Simulation summary

Formula, Space group, Method, Result
cubic PuCaF6, Fm-3m, DFT (r2SCAN), magnitude of ms(Pu) with SOC 3.34 μB; total spin magnetic moment with spin-orbit coupling 3.85 μB per formula unit
rhombohedral HfPuBa2O6, R-3, DFT (r2SCAN), magnitude of ms(Pu) with SOC 3.36 μB
monoclinic IrCoY4, C2/c, DFT (r2SCAN), magnitude of ms(Co) with SOC 1.13 μB; total spin magnetic moment with spin-orbit coupling 0.11 μB per formula unit
monoclinic CuBiCsCl6, C2, r2SCAN+rVV10, magnitude of ms(Cu) with SOC 0.59 μB; total spin magnetic moment with spin-orbit coupling 1.00 μB per formula unit
monoclinic Gd2CaTe4, P2/m, r2SCAN+rVV10, magnitude of ms(Gd) with SOC 7.00 μB
monoclinic ThMnNa2Se4, P2/m, r2SCAN+rVV10, magnitude of ms(Mn) with SOC 4.49 μB
monoclinic AmRaF5, C2/c, DFT (r2SCAN), magnitude of ms(Am) with SOC 5.29 μB
monoclinic Bi3La8Sb3, C2, r2SCAN+rVV10, magnitude of ms(La) with SOC 0.18 μB; total spin magnetic moment with spin-orbit coupling 3.52 μB per formula unit
orthorhombic NiFe5Ta6, Immm, DFT (r2SCAN), magnitude of ms(Ta) with SOC 0.29 μB; magnitude of ms(Fe) with SOC 1.68 μB; magnitude of ms(Ni) with SOC 0.48 μB; total spin magnetic moment with spin-orbit coupling 4.57 μB per formula unit
monoclinic UCu2Tl2S4, C2/m, DFT (r2SCAN), magnitude of ms(U) with SOC 1.77 μB; total spin magnetic moment with spin-orbit coupling 1.87 μB per formula unit
hexagonal Sn2Mn6ScGe4, P6/mmm, DFT (r2SCAN), magnitude of ms(Mn) with SOC 2.53 μB
monoclinic AgRa2Br6, P21/c, r2SCAN+rVV10, magnitude of ms(Ag) with SOC 0.30 μB; total spin magnetic moment with spin-orbit coupling 0.99 μB per formula unit
trigonal UZnSbO6, P-31c, r2SCAN+U, magnitude of ms(U) with SOC 0.87 μB
NiPt3, Cmmm, DFT (r2SCAN), magnitude of ms(Ni) with SOC 1.09 μB; magnitude of ms(Pt) with SOC 0.18 μB; total spin magnetic moment with spin-orbit coupling 1.54 μB per formula unit
tetragonal CmSF, P4/nmm, DFT (r2SCAN), magnitude of the Cm spin magnetic moment with spin-orbit coupling 6.40 μB
tetragonal CrRaS2, P4/nmm, r2SCAN+rVV10, magnitude of ms(Cr) with SOC 3.33 μB